Computed values

distorted cubic TaN(100) without adsorbates, surface N atom (bonded to 5 Ta, and to Mo of the adsorbate; 0.5 Å below the adsorbate-free surface's top heavy atom) beside reacted MoF6 (split into F5Mo (on N and Ta) and F (on Ta)), adsorption density 0.65 nm⁻²
functional: r2SCAN+rVV10
remark: the thin slab distorts; the surface is metastable, as it has a lower form; other products may be lower
shortest N–Ta bond: 2.11 Å
largest bond length d(N–Ta): 2.28 Å
bond length between surface N and adsorbate Mo: 2.27 Å